r2SCAN+rVV10//rev-vdW-DF2 gives the reaction Mo(CH2CHCH2)Cp(CO)2* → Mo(cyclo[CCHCHCHCH])(CH2CHCH2)(CO)2* + H* on Mo(111) (remark: the same calculation in rev-vdW-DF2 missed its lab check) an activation barrier from the adsorbed reactant of 0.76 eV and an energy of the transition state relative to the gas-phase reactant of -3.76 eV.
rev-vdW-DF2 gives CHC(O)CHCC(C)CC* → CCC(C)CCHC(C)O* + H* on Ru(101̄1) (remark: this method missed its lab check) an activation barrier from the adsorbed reactant of 0.63 eV.